According to DFT-HSE06, an O vacancy with added H near the interface of SiO2 on the polar faces of 4H-SiC (0.9 Å into the a-SiO$_{2}$ from interface 1, (0001) Si face of 4H-SiC in contact with SiO$_{2}$) (remark: one site in one model) has a total spin magnetic moment (q = +1) of 0.00 μ_B, a nearest-neighbour distance of the H atom (H–Si), q = +1 of 1.582 Å and an IAO charge of the H atom, charge state +1 of -0.23 e.

At the rev-vdW-DF2 level, SiHCl on the Si-terminated PtSi(011) surface (axes b < a < c) shows a nearest-neighbor distance from adsorbate Si to surface Si of 2.44 Å, a shortest Si–Pt bond length between adsorbate and surface of 2.47 Å, a silicon–hydrogen bond length in the adsorbate of 1.50 Å and a silicon–chlorine bond length in the adsorbate of 2.11 Å.

According to DFT-r2SCAN, niobium(III) nitride (NbN) (P-6m2) has a formation enthalpy of -1.33 eV atom⁻¹. Measurements on NbN (phase not stated) find a formation enthalpy of -246.86 kJ/mol (298 K).

At the DD-r²SCAN + one-dimensional multiphonon theory with HSE06 coupling level, substitutional Ga on the P site (Ga$_\text{P}$) in zinc-blende indium monophosphide (F-43m) (spin state with total moment 2 μB for defect charge +2 and 3 μB for defect charge +1) (remark: one charge is never the lowest (negative U); the same atoms are lower as another defect; the spin is unsure; such values missed their lab check badly, and real capture can be far faster) shows a direct MPE hole capture cross section at 300 K (initial charge +1) of 2.6e-16 cm².

According to B2GP-PLYP-D3(BJ)//ωB97X-D3(BJ), gaseous HfCp(OMe) (name: (cyclopentadienyl)(methoxo)hafnium) has an electronic energy difference (triplet minus singlet) of 0.22 eV.

According to B2GP-PLYP-D3(BJ)//ωB97X-D3(BJ), the reaction AlF(NH$_{2}$)(g) → Al(NH$_{2}$)(g) + F(g) (remark: not checked against measurements) has a bond dissociation energy (BDE) at 0 K of 4.94 eV.

At the r²SCAN with HSE06 band edges level, a B interstitial defect (B$_\text{i}$) in ordered Sc$_{0.125}$Al$_{0.875}$N (Cm) (atomically ordered alloy) (remark: a lower state may be missing; an unsure finite-size correction; such peaks were too low in GaN) shows a PL peak position for radiative electron capture by the +3 charge state of 2.05 eV.

At the r²SCAN+rVV10//rev-vdW-DF2 level, CH2 adsorbed on Si-terminated ZrSi2(021) (axes c < a < b) (remark: the same calculation in rev-vdW-DF2 missed its lab check) shows a formation energy with CH$_{4}$(g) and H$_{2}$(g) as reference states of 0.51 eV.

At the B2GP-PLYP-D3(BJ)//ωB97X-D3(BJ) level, the gas-phase dissociative ionization e⁻ + TiF3(NMe2) → TiF2(NMe2)⁺ + F + 2 e⁻ (remark: not checked against measurements) shows a 0 K thermochemical limit for the reaction of 13.22 eV.

At the transition-state theory on r²SCAN+rVV10 level, the reaction PH3(g) → PH2* + H* (dissociative adsorption) at the two atoms of one dimer (bare Si and bare Si) on 2×1-reconstructed clean Si(001) surface at +1.5% biaxial in-plane strain (lateral cell area of 2.44 nm²) (remark: this method missed its lab check on barriers) shows a log10 of the rate constant in s⁻¹ from the adsorbed state at 400 °C of 8.1, a log10 of the rate constant in s⁻¹ from the adsorbed state at 600 °C of 9.1, a log10 of the rate constant in s⁻¹ from the adsorbed state at 800 °C of 9.8 and a log10 of the rate constant in s⁻¹ from the adsorbed state at 1000 °C of 10.2.

At the harmonic transition-state theory on r²SCAN+rVV10//rev-vdW-DF2 level, the reaction Ru(acac)2(CO)2* → Ru(CH3C(O)CC(CH3)O)(acac)(CO)2* + H* on Al-terminated RuAl(100) precovered with 1.9 acac per nm² (1.61 nm² cell, acac: acetylacetonate) (remark: the same calculation in rev-vdW-DF2 missed its lab check on clean surfaces' barriers; the barrier may be too high, as the path starts above the reactants' lowest state; any barrier to entering the layer is left out; may be too fast, as any rise to the separated fragments isn't counted) shows a log10 of the unblocked reaction probability per gas-surface encounter at 300 °C (no blocking by the layer) of 0.0.

At the DD-RSH-CAM level, a Pt interstitial defect (Pt$_\text{i}$) in wurtzite zinc monoxide (remark: a lower state may be missing; spin-orbit coupling matters here, and is left out; less sure for a partly filled d or f shell; the host's gap may be too wide; this method missed its lab check) shows a (4+/2+) CTL above the VBM of 1.58 eV and a (4+/2+) CTL below the CBM of 2.36 eV.

At the a collision-limit estimate on ωB97M-V//PBE0-D3(BJ) level, the gas-phase reaction V(CF3)Cl3 → VCl3 + CF3 (remark: not checked against measurements; unsure, as CCSD(T) disagrees) shows a common logarithm of an upper bound on the high-pressure-limit rate constant in s⁻¹ at 200 °C of 3.1, a common logarithm of an upper bound on the high-pressure-limit rate constant in s⁻¹ at 300 °C of 5.9 and a common logarithm of an upper bound on the high-pressure-limit rate constant in s⁻¹ at 400 °C of 7.8.

At the DFT-HSE06 level, oxygen vacancy in amorphous InGaZnO$_{4}$ (cooling rate 270 K/ps) (structure 2, 168 atoms per cell, E$_{F}$ = E$_{C}$, μ = ½E(O$_{2}$)) (remark: a learned potential made the glass; not checked against measurements; corrected for the glass's own relaxation) shows a defect formation energy at the lowest-energy site, q = +2 of 1.94 eV.

According to r²SCAN+rVV10, layer-ordered In-substituted AlN (layered hexagonal, no buckling allowed, 16.7 cation% In in total, all in alternate basal planes) (supercell of Al$_{40}$In$_{8}$N$_{48}$, σ$_{ij}$ = 0 for all components) (remark: the same calculation in HSE06 missed its lab check) has a calculated E$_{g}$ (counting any defect levels) of 2.76 eV.

At the r²SCAN on HSE06 geometries level, a Mo interstitial defect (Mo$_\text{i}$) in monoclinic hafnium(IV) oxide (charge -3, spin 1/2, about C1 symmetry, nucleus: O with 3 Hf at 2.05 to 2.10 Å, 2.97 Å from the atom with the most spin) (remark: this charge is never the stable one; in a test radical the isotropic part was over 25% off the all-electron value) shows a ¹⁷O A$_{iso}$ of -33.8 MHz and a ¹⁷O anisotropic hfi parameter (A∥ − a)/2 of -6.89 MHz.